Simulation summary

hydroxylated hexagonal La₂O₃(0001) (10.0 OH/nm²), surface O atom (bonded to 5 La; 3.3 Å below the adsorbate-free surface's top heavy atom) beside the adsorbed product of the step O-H* + AlCl3 → O-AlCl2* + HCl, surface coverage 0.83 nm⁻²
functional: r2SCAN+rVV10
remark: one of several forms of this termination; the surface is metastable, as it has a lower form; the product may have lower forms
shortest O–La bond length: 2.44 Å
longest O–La bond length: 2.98 Å